{"formula": "O2Si", "sg": "P6_222", "case": "uniaxial [1-100] strain of +1%", "xc": "r2SCAN", "cell parameter a [Å]": 5.098, "c [Å]": 5.515, "D_calc [g/cm³]": 2.424, "average nearest-neighbor distance [Å]": 1.610, "shortest O nearest-neighbour distance [Å]": 1.608, "first-shell O bond distance (max.) [Å]": 1.611, "experimental value": "unstrained O2Si (high-temperature quartz, P6222): a = 5, c = 5.46 Å (high-temperature phase, above 573 C); unstrained O2Si (β-quartz, P6222): density 2.53 g/cm³ (high-temperature phase)"}